Formula	Case	Functional	Remark	Initial-state C 1s binding-energy shift from the perfect crystal (mean over 3 atoms 2.1 Å from the defect's centre, the lower in value of 2 sorts there) [eV]	Initial-state C 1s binding-energy shift from the perfect crystal (one atom 2.1 Å from the defect's centre, the higher in value of 2 sorts there) [eV]
4H-SiC	V_{Si}, 4H phase, q = -4, Si lattice site with 4 Si–C distances of 1.88–1.89 Å	DFT (r2SCAN)	such values missed their lab check	-3.25	-3.07